Calculated properties

amorphous InGaZnO4 generated with a cooling rate of 270 K/ps, O atom (bonded to 2 In, 1 Ga and 1 Zn; 2.74 Å from the defect) at an O vacancy (charge 0; the missing O was bonded to 2 In and 1 Ga; nearest metals In at 1.0 Å, In at 2.2 Å, Ga at 2.9 Å, Ga at 3.4 Å and Zn at 3.7 Å)
functional: HSE06 on r2SCAN geometries
remark: such values missed their lab check; a learned potential made the glass; the structure isn't a minimum in HSE06
nuclear quadrupole coupling constant C_Q of ¹⁷O: 3.10 MHz